First-principles data

According to DFT-r2SCAN, the tantalum germanide Ta<sub>4</sub>Ge (C2) has an energy of formation of -0.20 eV per atom.